- Pb4SnTe5 in I4/mmm, (114) surface: r2SCAN+rVV10 surface energy 0.39 J/m2
- tantalum iridium telluride in Pmn21, orthorhombic: r2SCAN+D4 exfoliation energy 19.28 meV/Å²
- Sb2 Sc1 in I4/mcm, tetragonal: r2SCAN meta-GGA mean energy of a set of vacancies 1.28 eV
- B1 N4 Zr5 in C2/m, monoclinic: r2SCAN meta-GGA (remark: 96% if the elements aren't told apart) share of the equilibrium shape on its main form of face 65 %